## SrPdAgSi2(100) slab [I-4m2], 4.3 Å film
r2SCAN meta-GGA results
average nearest-neighbor distance ⟨d_NN⟩: 2.519 Å
film thickness (nucleus to nucleus): 2.929 Å
shortest nearest-neighbor distance: 2.323 Å